Computed values

| formula | symmetry | theory | net moment [μB per atom] |
|---|---|---|---|
| Cs4HgP2 | #166 | r2SCAN+rVV10 | 0.00 |